First-principles data

Compound	Space group	System	Functional	Cl–N distance in the lowest-energy configuration found [Å]
Mo	Im-3m	Cl-N pair (Cl on Mo's site and interstitial N), 108-site supercell	r2SCAN	2.41